| Formula | Symmetry | System | Theory | Density of states N(E) averaged over approximately EF ± 0.4 eV [states/eV per atom] |
|---|---|---|---|---|
| Ti5TaN6 | C2/m, #12 | neutral Ti vacancy (site 2 of 3), supercell of 36 atoms | BEEF-vdW | 0.405 |